DFT results

1. hexagonal CsLiSe (P-6m2): DFT-PBEsol (remark: doubtful) hole effective mass (harmonic mean over directions) 1.149 m0
2. orthorhombic Pt4ZnCuAl2 (Cmmm): DFT-HSE06 density of states within about 0.2 eV of the Fermi energy 0.181 states/eV per atom, arithmetic mean of the Voigt and Reuss shear moduli 84.30 GPa, E_VRH 222.5 GPa, ν (Hill average) 0.320, longitudinal sound velocity v_l (polycrystalline) 4.717 km/s, S-wave velocity of the polycrystalline material 2.429 km/s